| Compound | Space group | Case | Method | Remark | Result |
|---|---|---|---|---|---|
| combined attack of HF and H3O⁺ on a SiF3-NHCH3 cluster representing SiCN with Si–N bond rupture in aqueous medium | - | 3 additional explicit water molecules, 1 M preassociated etchant, associative pathway | r2SCAN-D4/SMD//B3LYP-D4 | this method missed its lab check; the change with temperature is unreliable; ωB97M-V's Si-N barriers are far below those from measured etch rates | common logarithm of the transition-state theory (TST) rate per bond per second with 1 molar pre-associated etchant at 80 °C 2.0 |
| monoclinic zirconium oxide | #14 | Co replacing Zr, charge -2, spin 3/2, about C1 symmetry, nucleus: O with 3 Zr at 2.10 to 2.19 Å and 1 Co at 2.32 Å, 2.32 Å from the atom with the most spin | DD-PBE0 on HSE06 geometries | - | isotropic ¹⁷O HFCC -8.71 MHz; anisotropic ¹⁷O hyperfine coupling constant b (A∥ = a + 2b) -1.79 MHz; nuclear quadrupole coupling constant of ¹⁷O -0.92 MHz; local spin population from Voronoi analysis 0.023 electrons |
| copper (Cu) | #225 | randomly placed Ga atoms on Cu sites, concentration of 12.0 per 100 host sites | GGA-PBEsol | - | ρ_calc 9.15 g/cc; relative volume difference from the pristine crystal with the same number of sites (uncertain by 0.5 percentage points or more) 3.5 % |
| the aqueous cleavage of the Ti-O bond of TiF3-OTi(OH)3 (a cluster model of TiO2) by HCl | - | 3 further explicit waters, etchant at 1 mol/L, its parts already together, a path on which the metal first binds the new group | r2SCAN-D4/SMD//B3LYP-D4 | this method missed its lab check; includes the metal's uptake of water; the metal may hold too few waters; forms with a further bridge, which can be much lower, were left out | G(reactant complex) − G(separated reactants) at 25 °C -49.2 kJ mol⁻¹; relative Gibbs energy of TS1 (Ti-Cl formation, 25 °C, separated reactants taken as zero) -28.0 kJ mol⁻¹; Gibbs energy change at 25 °C from the separated reactants to the first intermediate (bond uncleaved, metal bearing a new group other than water) -57.2 kJ mol⁻¹; Gibbs free energy of the second transition state (H transfer) relative to the separated reactants at 25 °C -14.7 kJ mol⁻¹; TS3 free energy vs. free reactants (Ti-O bond rupture, 25 °C) 0.3 kJ mol⁻¹ |
| clean (0001) surface of β-Si3N4 | - | C atom (bonded to H and 2 O, and to N of the surface) of intact adsorbed HCOOH, surface coverage 0.67 nm⁻² | PBEsol ΔSCF on r2SCAN+rVV10 geometries | its lab check passed, but had no case like this; the surface is metastable, as it has a lower form; at best metastable, as a reacted form is lower | C 1s core-level binding energy (CLBE, from the surface's pre-adsorption vacuum level, aligned to one measured peak) 294.47 eV |
| hafnium(III) nitride (HfN) | #225 | free-standing 0.48 nm thick (110) film, 3-atomic-layer film with current flowing along [001] at 300 K | RPBE on rescaled r2SCAN geometries | not checked against measurements | G_ball/W (ΔEF = -0.2 eV) 2.73 G₀/nm; G_ball/W (ΔEF = -0.1 eV) 2.99 G₀/nm; G_ball/W (ΔEF = +0.1 eV) 3.76 G₀/nm; G_ball/W (ΔEF = +0.2 eV) 3.88 G₀/nm |
| elemental ruthenium (Ru) | #194 | adsorbed atomic B on the (0001) surface, unreconstructed, with the B step (close-packed, with a triangular microfacet), on the vicinal (01-19) surface with terraces 10.5 Å wide on average, between A and B steps in turn, one B per 8.1 Å of step, with B in the terrace's middle, in an hcp hollow, bonded to 3 Ru of the terrace | GGA-PBEsol | converged only to about 0.04 eV | ΔΦ relative to the clean surface 0.06 eV |
| the aqueous cleavage of the Ga-N bond of Ga(OH)F(H2O)-NHGa(OH)2(H2O) (a cluster model of GaN) by F⁻ | - | 3 further explicit waters, etchant at 1 mol/L, a path on which the metal first binds the new group | ωB97M-V/C-PCM//B3LYP-D4 | this method missed its lab check; includes the metal's uptake of water; the metal may hold too few waters; forms with a further bridge, which can be much lower, were left out | G(reactant complex) − G(separated reactants) at 25 °C 0.2 kJ mol⁻¹; relative Gibbs energy of TS1 (Ga-F formation, 25 °C, separated reactants taken as zero) 12.8 kJ mol⁻¹; Gibbs free energy of the intermediate (bond intact, new non-water ligand on the metal) relative to the separated reactants at 25 °C -21.8 kJ mol⁻¹; Gibbs free energy change ΔG on going from the separated reactants to the second TS (Ga–N scission) at 25 °C 18.0 kJ mol⁻¹; ΔG of the product complex vs. separated reactants (25 °C) -40.1 kJ mol⁻¹ |